Calculated properties

r²SCAN+rVV10 run on Cs9Bi2Mn2Cl7 [I4/mmm] finished: net moment = 0.00 μB/atom